DFT results

Formula, Space group, System, Functional, Remark, Result
amorphous InGaZnO4 with a surface OH density of 6.9 nm⁻², -, "loss peak (mostly the N-H stretch of hydrogen-bonded NH bonded to C and Si) in the infrared difference spectrum (after less before, reacting groups only, field normal to the surface, 20 cm-1 line width) of the step O-H* + O-SiH2(NHtBu)* → (O)2SiH2* + tBuNH2 (earlier: SiH2(NHtBu)2 binds at O-H and loses NHtBu as tBuNH2), 1.2 nm² cell", r²SCAN+rVV10, "such values missed their lab check in r2SCAN+rVV10; one small patch, and a learned potential made the glass; the product may have lower forms", vibrational frequency in the harmonic approximation 3323 cm⁻¹
amorphous SiO2 with 4.1 OH per nm², -, "band of the symmetric Si-Cl stretch of Cl bonded to Si (mixed with the skeletal bend at Si bonded to C, two Cl and O; one mode per cell) at the reacting site before the step O-H* + O-Si(nPr)Cl2* → (O)2Si(nPr)Cl* + HCl (earlier: Si(nPr)Cl3 binds at O-H and loses Cl as HCl), 1.5 nm² cell", rev-vdW-DF2, "such values missed their lab check in r2SCAN+rVV10; one small patch, and a learned potential made the glass; less sure, as it couples to atoms that were held", vibrational frequency in the harmonic approximation 489 cm⁻¹
cubic diamond (C), -, "(B(C)–C(i)) defect complex, charge 0, C1 but nearly Cs symmetry, local vibrational mode: the 2nd highest of 2, mainly a stretch of C-C", PBEsol at r²SCAN's lattice, -, vibrational frequency in the harmonic approximation 1506 cm⁻¹
GaP, -, "O(P) center, charge +1, C3v symmetry, local vibrational mode: the highest of 2 found about its light atoms, 2-fold degenerate", HSE06 at r²SCAN's lattice, may lie within the host's longitudinal optical band, "ω_harm (64-site cell, 1 k-point) 421 cm⁻¹"
hydroxylated monoclinic HfO2(-111) with terminal and bridging OH densities of 2.3 and 2.3 nm⁻² respectively, -, "band of the O-H stretch of OH bonded to Hf (one mode per cell) at the reacting site before the step O-H* + TiCl4 → O-TiCl3* + HCl, 1.3 nm² cell", rev-vdW-DF2, such values missed their lab check in r2SCAN+rVV10, vibrational frequency in the harmonic approximation 3684 cm⁻¹
bare Mo(110), -, "band of the Mo-O stretch of O bonded to C and three Mo (mixed with the skeletal bend at Mo bonded to 10 Mo and O; the lower in wavenumber of 2 such; one mode per cell) at the reacting site before the step OMe* → H2C=O* + H* (earlier: OMe is adsorbed alone), 1.1 nm² cell", rev-vdW-DF2, such values missed their lab check in r2SCAN+rVV10, vibrational frequency in the harmonic approximation 317 cm⁻¹
GaN, -, "(B(Ga)–F(i)) defect complex, charge -1, C3v symmetry, local vibrational mode: the 7th highest of 7, in a phonon gap", r²SCAN, "its lab check passed, but had no case like this", vibrational frequency in the harmonic approximation 427 cm⁻¹; harmonic wavenumber ν̃ after ¹¹B → ¹⁰B isotope substitution of the defect boron atom 430 cm⁻¹; harmonic wavenumber after ¹⁴N → ¹⁵N isotope substitution at an N site 2.16 Å from the defect F atom 426 cm⁻¹
otherwise H-covered Si(001)-2×1, -, "band of the symmetric B-H stretch of BH2 bonded to two Si (one mode per cell) at the reacting site after the step BH3(g) → BH2* + H* (at neighbouring atoms of two dimers in one row (bare Si and bare Si)), 2.4 nm² cell", GGA-PBEsol, the product may have lower forms, vibrational frequency in the harmonic approximation 2460 cm⁻¹
(0001) surface of β-Si3N4 bearing 6.0 NH2 and 6.0 NH per square nanometer, -, "band of the bend of NH bonded to two Si (the highest in wavenumber of 3 such; one mode per cell) at the reacting site after the step N-H* + Si(nPr)Cl3 → N-Si(nPr)Cl2* + HCl, 1.5 nm² cell", rev-vdW-DF2, such values missed their lab check in r2SCAN+rVV10; the product may have lower forms, vibrational frequency in the harmonic approximation 1268 cm⁻¹
cubic Sc2O3, -, "(H(i)–H(i)) defect complex, charge 0, C1 symmetry, local vibrational mode: the 2nd highest of 4, a rattling of H2 mixed with its rotation, which is far from harmonic", RPBE at r²SCAN's lattice, the structure may be metastable in r2SCAN, vibrational frequency in the harmonic approximation 1078 cm⁻¹
MgO, -, "N(O) center, charge +4, Cs symmetry, local vibrational mode: the 3rd highest of 4, mainly a stretch of Mg-N", RPBE at r²SCAN's lattice, "its lab check passed, but had no case like this; may lie within the host's longitudinal optical band", vibrational frequency in the harmonic approximation 730 cm⁻¹
α-Al2O3, -, "(C(Al)–C(Al)) defect complex, charge -2, Ci symmetry, local vibrational mode: the highest of 5, shared by the defect's C and C", HSE06 at r²SCAN's lattice, "its lab check passed, but had no case like this", vibrational frequency in the harmonic approximation 1963 cm⁻¹
"Ru(0001), with a quarter layer of O in hcp hollows (2×2)", -, "band of the antisymmetric C-H stretch of CH3 bonded to Ru (2 modes per cell) at the reacting site after the step Pt(MeCp)Me3 → Pt(MeCp)Me2* + Me*, 1.0 nm² cell", GGA-PBEsol, such values missed their lab check in r2SCAN+rVV10; the product may have lower forms, ω_harm (intensity-weighted mean) 3014 cm⁻¹
clean W(110) surface, -, "band of the skeletal bend at N bonded to two C and two W (mixed with the antisymmetric W-N stretch of N bonded to two C and two W; the 2nd highest in wavenumber of 3 such; one mode per cell) at the reacting site after the step SiMe3(NMe2) → SiMe3* + NMe2*, 1.1 nm² cell", r²SCAN+rVV10, such values missed their lab check in r2SCAN+rVV10; the product may have lower forms, vibrational frequency in the harmonic approximation 392 cm⁻¹; ν̃_harm with H replaced by ²H 349 cm⁻¹
GaAs, -, "(Si(Ga)–V(Ga)) defect complex, charge 0, Cs symmetry, local vibrational mode: the highest of 3", PBEsol at r²SCAN's lattice, the ground state's spin is unsure, "ω_harm (64-site cell, 1 k-point) 371 cm⁻¹"
A-La2O3, -, "(Al(La)–V(O)) defect complex, charge 0, at a 4-fold site of O, C1 but nearly Cs symmetry, local vibrational mode: the 2nd highest of 2", r²SCAN, "its lab check passed, but had no case like this; may lie within the host's longitudinal optical band", vibrational frequency in the harmonic approximation 579 cm⁻¹; harmonic LVM frequency with one ¹⁶O located 1.85 Å from the defect Al replaced by ¹⁸O 566 cm⁻¹
cubic Y2O3, Ia-3, "(N(O)–Si(Y)) defect complex, charge 0, C1 symmetry, local vibrational mode: the 3rd highest of 4", r²SCAN, "its lab check passed, but had no case like this", vibrational frequency in the harmonic approximation 702 cm⁻¹; harmonic vibrational frequency with the defect's ¹⁴N replaced by ¹⁵N 701 cm⁻¹; ω_harm (defect ²⁸Si → ³⁰Si) 695 cm⁻¹; harmonic LVM frequency with one ¹⁶O located 1.72 Å from the defect Si replaced by ¹⁸O 685 cm⁻¹
zircon (ZrSiO4), -, "(La(Zr)–P(Si)) defect complex, charge 0, C2v symmetry, local vibrational mode: the only one", RPBE at r²SCAN's lattice, "its lab check passed, but had no case like this; may lie within the host's longitudinal optical band", vibrational frequency in the harmonic approximation 1112 cm⁻¹
clean Si0.75Ge0.25(001)-2×1, -, "band of the wag of AsH2 bonded to Si (one mode per cell) at the reacting site after the step AsH3(g) → AsH2* + H* (at the two atoms of one dimer (bare Si and bare Si)), 2.4 nm² cell", r²SCAN+rVV10, the product may have lower forms, vibrational frequency in the harmonic approximation 595 cm⁻¹; ν̃_harm with H replaced by ²H 443 cm⁻¹
clean Ge(001)-2×1, -, "band of the wag of SiH2 bonded to C and Ge (mixed with the rock of CH3 bonded to Si; Si-C stretch of CH3 bonded to Si; one mode per cell) at the reacting site after the step SiH3CH3(g) → SiH2CH3* + H* (at the two atoms of one dimer (bare Ge and bare Ge)), 2.6 nm² cell", r²SCAN+rVV10, the product may have lower forms, vibrational frequency in the harmonic approximation 668 cm⁻¹; ν̃_harm with H replaced by ²H 491 cm⁻¹
ZnO, -, "(Mg(Zn)–Si(Zn)) defect complex, charge +2, Cs symmetry, local vibrational mode: the highest of 9 found about its light atoms", HSE06 at r²SCAN's lattice, "its lab check passed, but had no case like this; further local modes may be missing", vibrational frequency in the harmonic approximation 852 cm⁻¹
2H-WS2, P6_3/mmc, "(C(S)–C(S)) defect complex, 2H polytype, at the measured lattice, charge -1, D3h symmetry, local vibrational mode: the 3rd highest of 5, shared by the defect's C and C", HSE, -, vibrational frequency in the harmonic approximation 707 cm⁻¹
2H-MoS2, -, "(C(S)–P(S)) defect complex, 2H polytype, at the measured lattice, charge -1, C3v symmetry, local vibrational mode: the 2nd highest of 2", r²SCAN, -, vibrational frequency in the harmonic approximation 538 cm⁻¹; harmonic frequency with ¹³C substituted for ¹²C at the defect C atom 522 cm⁻¹
4H-SiC, P63mc, "Be on Si's site next to Sc on Si's site, 4H polytype, charge -1, C1 symmetry, local vibrational mode: the only one, mostly of atoms other than the defect's Be, in a phonon gap", RPBE at r²SCAN's lattice, "its lab check passed, but had no case like this; the structure may be metastable in r2SCAN; the structure changed as it relaxed", "ω_harm (96-site cell, 1 k-point) 694 cm⁻¹"